When AlW (P4/nmm) is calculated with r2SCAN-L, the density of electronic states g(E) within roughly 0.2 eV on either side of the Fermi level is 0.452 states/eV per atom and the ⟨v$_{F}$⟩ is 4.433 10⁵ m/s.